First-principles data

Calculations on cubic InSb(110) covered by orthorhombic TiSi(001) with r²SCAN+rVV10 with HSE06 band edges (remark: this method failed a lab check: a barrier's change between two metals on one substrate) yield an electron barrier of -0.29 eV and a hole barrier of 0.38 eV.
Calculations on orthorhombic Cu2CdSiSe4(110) covered by hexagonal MoP(10-11) with r²SCAN+rVV10 with HSE06 band edges (remark: this method failed a lab check: a barrier's change between two metals on one substrate) yield an electron barrier of 0.28 eV and a hole barrier of 1.30 eV.
Calculations on a monoclinic AlGa3N4(010) [wurtzite (11-20)]/hexagonal MoSe2(0001) stack with r²SCAN+rVV10 yield a work of separation of 0.38 J/m², a shortest distance across of 3.00 Å and an interface dipole of 0.35 eV.
Calculations on tungsten substitution for nickel at the NiSi(001)/Si(001) interface (1.12 x 10^14 cm^-2) with r2SCAN (remark: the contact is strongly strained; a lone dopant may differ; an idealized interface; this method failed its lab check) yield a segregation energy (from the interior of NiSi) of -1.59 eV.
Calculations on Zn on AlN(0001) with r2SCAN yield an interface energy of 1.67 J/m².
With r²SCAN+rVV10, we obtain for a cubic Lu2O3(100)/monoclinic La2SiO5(100) stack a work of separation of 2.38 J/m², a shortest distance across of 2.21 Å and an interface dipole of 2.51 eV.
Calculations on a-Lu0.7Y0.3O1.5 deposited on GaN with dielectric-dependent PBE0 (remark: a learned potential made the glass) yield a calculated insulator gap of 5.753 eV.
With a dielectric-dependent hybrid + spin-orbit coupling, we obtain for a KNbO3/KSb0.5Nb0.5O3 heterostructure, coherently strained to (001)-oriented KSb0.5Nb0.5O3 a hole barrier from the first layer into the second of 0.444 eV, a calculated first layer's gap of 2.909 eV and a calculated second layer's gap of 4.527 eV.
With HSE06 + spin-orbit coupling, we obtain for an Al0.4375Ga0.5625P0.6875Sb0.3125/Ga0.8125In0.1875As heterostructure, coherently strained to (001)-oriented GaAs an electron barrier from the first layer into the second of -0.403 eV, a hole barrier from the first layer into the second of -0.071 eV, a calculated first layer's gap of 1.509 eV and a calculated second layer's gap of 1.035 eV.
Calculations on Fe(110) bonded to tungsten carbide-type TaN(10−10) with r²SCAN+rVV10 yield a work of separation of 3.26 J/m², a work of adhesion (at most twice the metal's surface energy) of 3.26 J/m², a contact angle of 81 degrees and a spacing of 1.73 Å.
With r²SCAN+rVV10, we obtain for a TaN(11-20) [P-6m2]/tetragonal TlAlF4(001) stack (remark: this method failed a lab check: work of separation) a work of separation of 0.74 J/m².
Calculations on an In0.5Ga0.5As0.5625P0.4375/In0.25Al0.125Ga0.625As0.9375P0.0625 heterostructure, coherently strained to (001)-oriented Al0.375Ga0.625As with HSE06 + spin-orbit coupling yield an electron barrier from the first layer into the second of 0.038 eV, a hole barrier from the first layer into the second of -0.077 eV, a calculated first layer's gap of 1.260 eV and a calculated second layer's gap of 1.221 eV.
With r²SCAN+rVV10, we obtain for a cubic ZnTe(110)/orthorhombic YAlO3(001) stack a work of separation of 0.69 J/m², a shortest distance across of 1.96 Å and an interface dipole of 0.46 eV.
Calculations on a Ga0.6875Al0.3125Sb/Ga0.8125Al0.1875Sb heterostructure, coherently strained to (001)-oriented InAs with HSE06 + spin-orbit coupling yield an electron barrier from the first layer into the second of -0.130 eV, a hole barrier from the first layer into the second of -0.055 eV, a calculated first layer's gap of 0.996 eV and a calculated second layer's gap of 0.810 eV.
Calculations on a Ga0.1875In0.8125As/InP0.5625As0.4375 heterostructure, coherently strained to (001)-oriented In0.9375Al0.0625P with HSE06 + spin-orbit coupling yield an electron barrier from the first layer into the second of 0.218 eV, a hole barrier from the first layer into the second of 0.252 eV, a calculated first layer's gap of 0.428 eV and a calculated second layer's gap of 0.898 eV.
With r²SCAN+rVV10 with HSE06 band edges, we obtain for the cubic BN(110)/orthorhombic Ag2SiO3(011) interface a valence offset (film less substrate) of 0.26 eV and a conduction offset (film less substrate) of 4.03 eV.
With r²SCAN+rVV10, we obtain for Ag(001) bonded to α-silicon nitride-type Si3N4(0001) a spacing of 1.77 Å.
Calculations on TiRe/4H-SiC(0001) with r²SCAN with HSE06 band edges (remark: this method failed its lab check) yield an electron barrier of 1.49 eV and a hole barrier of 1.64 eV.
With r²SCAN+rVV10, we obtain for a rhombohedral SrCN2(01-12)/orthorhombic PtO2(100) stack a work of separation of 1.47 J/m², a shortest distance across of 2.06 Å and an interface dipole of -3.24 eV.
With r²SCAN+rVV10, we obtain for I4/mmm Mn3Ga(112) on R-3c Al2O3(01-12) a shortest distance across of 2.14 Å and an interface dipole of 0.86 eV.
With r²SCAN+rVV10, we obtain for I-42d CdSnP2(110) on R3m MoS2(0001) a work of separation of 0.26 J/m², a shortest distance across of 3.10 Å and an interface dipole of -0.07 eV.
Calculations on P63/mmc Be(0001) on Fm-3m MgO(100) with r²SCAN+rVV10 (remark: this method failed a lab check: work of separation) yield a work of separation of 0.65 J/m².
Calculations on a cubic ThN(100)/rhombohedral B6As(10-11) stack with r²SCAN+rVV10 yield a shortest distance across of 2.59 Å and an interface dipole of -3.39 eV.
Calculations on amorphous MgSiO3 on Si with r2SCAN (remark: a learned potential made the glass; this method failed its lab check) yield an insulator density of 2.592 g/cm³ and an insulator's optical permittivity of 2.401.